DFT results

- BaSr2Mn2O7 (barium strontium manganese oxide) (I4/mmm, No. 139): PBE+U mean atomic volume 13.2 Å³/atom
- GeO4Ti (Cmmm, No. 65), (100) biaxial strain, ε = +2%: PW91 mean atomic volume 10.6 Å³/atom
- K3Cl2Br (P3m1): PBE mean atomic volume 33.8 Å³/atom
- orthorhombic MgN2Si, (010) biaxial strain, ε = -0.5%: PBE mean atomic volume 10.8 Å³/atom